Al4GaP2As3 (Cm) | mBEEF (remark: doubtful: it includes the strain energy of another functional's geometry) | mixing enthalpy with respect to Imm2 Al5P2As3 and Imm2 Ga5P2As3 0.253 meV/atom
InGa5Al2N8 (C222), O substituting for N (next to 1 Al, 2 Ga and 1 In), 1 in 16 | r²SCAN+rVV10 | theoretical max. energy gap near EF 1.958 eV | theoretical gap between the highest occupied and lowest unoccupied levels 0.000 eV
Sn4Hf3ZrS12 (Pm) | CAM-B3LYP (remark: doubtful: it includes the strain energy of another functional's geometry) | mixing enthalpy with respect to Pnma SnZrS3 and Pnma SnHfS3 0.331 meV/atom
NiGeP3(010) (Cc), 15.8 Å slab | DFT-PBEsol | work function 4.5 eV
Y3In3ZrTe8 (R-3m), As substituting for Te (6-fold site), 12.5% As | DFT-HSE06 | theoretical gap between the highest occupied and lowest unoccupied levels 0.000 eV
2H-WSe2 (P63/mmc), Rh substituting for W, 25% Rh | PBEsol+DMFT | maximum long-time d-shell magnetic moment in the paramagnetic phase 0.113 μ_B | highest instantaneous on-site magnetic moment of the d electrons 1.249 μ_B
Pt8Ag (P-31m) | DFT-PBEsol (remark: without LO-TO splitting) | highest Γ-point phonon frequency 193 1/cm
Pt2PdSn6(10-10) (P-3m1), 3.9 Å slab | DFT-HSE06 (remark: doubtful: it includes the strain energy of another functional's geometry) | E_surf 0.9 J m-2
Co2Au10In3Sn (Cm) | HISS | net magnetic moment μ 0.2 μB per atom
YLuS3(110) (Cmcm), 14.3 Å slab | DFT-PBEsol | valence band maximum below the vacuum level 5.3 eV
HBiSe2O6 (Cmc21), neutral bismuth antisite on the selenium site (Bi_Se) (site 2 of 2), 60 atoms/cell | r²SCAN+D3(BJ) | net μ_spin per cell 1 μ_B | largest local magnetic moment (spin contribution) 0.186 μ_B
CoI2O6 (P21) | PBEsol+DMFT | maximum long-time d-shell magnetic moment in the paramagnetic phase 2.859 μ_B | highest instantaneous on-site magnetic moment of the d electrons 2.887 μ_B
Ca2Cu4Ga3Si (P-4m2), copper-site gold (Au_Cu) (site 1 of 3), dopant: Au, 25% | WC (remark: doubtful) | electronic density of states near the Fermi level (within about 0.4 eV) 0.396 states/eV per atom
TiCuAl2 (P1), neutral aluminum monovacancy (V_Al) (next to 9 Al and 3 Cu), 36 atoms/cell | DFT-r2SCAN | average nearest-neighbor outward relaxation at the defect site -0.009 Å | greatest distance moved by any host atom 0.069 Å
B2 ruthenium monosilicide, ruthenium-site gold (Au_Ru), 1 out of 16 | r²SCAN+SOC | electronic density of states near the Fermi level (within about 0.4 eV) 0.307 states/eV per atom
Ba2ScZrO6 (Fm-3m) | SOGGA | electronic density of states near the Fermi level (within about 0.4 eV) 0.727 states/eV per atom
RbNbCl6(11-20) (R-3m), 9.6 Å slab | DFT-HSE06 | electron affinity (EA) 4.9 eV
Ga6Al4As5P3Sb2 (C2) | MACE-MPA-0+D3(BJ) (machine-learned potential) | E_form -0.3 eV/atom
L12 TaCo3 (Pm-3m), Na substituting for Co, 1 in 24 | DFT-r2SCAN (remark: doubtful: the cells may be in different spin or electronic states, so their differences needn't come from the stated change) | electronic density of states near the Fermi level (within about 0.4 eV) 0.693 states/eV per atom
elemental manganese(001) (Cmcm), 13.1 Å slab | DFT-r2SCAN (remark: doubtful) | E_surf 3.3 J m-2
dinickel diphosphate(110) (C2/m), 5.0 Å slab | PBEsol+SOC (remark: not the ground state) | net magnetic moment μ 0.4 μB per atom
Ba4MgIn(110) (P4/mmm), 6.0 Å slab | r²SCAN+SOC | work function 2.4 eV
CaLa2Ir(11-20) (R-3m), 6.2 Å slab | BEEF-vdW | theoretical band gap 0.0 eV
FeIn2S4 (I-42m), (101) surface, 14.8 Å film | DFT-HSE06 (remark: doubtful) | electron affinity (EA) 4.9 eV